Simulation summary

At the DD-PBE0 on HSE06 geometries level, a Fe interstitial (Fe(i)) in monoclinic hafnium dioxide in P21/c (charge +1, spin 3/2, about Ci symmetry, nucleus: Hf with 7 O at 2.08 to 2.26 Å and 1 Fe at 2.48 Å, 2.48 Å from the atom with the most spin, mean of 2 alike) (remark: hardly checked against measurements for such a metal; the isotropic part lacks core polarization) shows an isotropic component of the ¹⁷⁷Hf hyperfine tensor of -5.93 MHz and a dipolar ¹⁷⁷Hf hyperfine coupling constant T (A∥ = a_iso + 2T) of -0.51 MHz.